Calculated properties

r²SCAN+rVV10 run on CsRb(O2)Cl (Cm) finished: hole effective mass along the b axis = 3.2 m₀, hole effective mass along the a axis = 3.8 m₀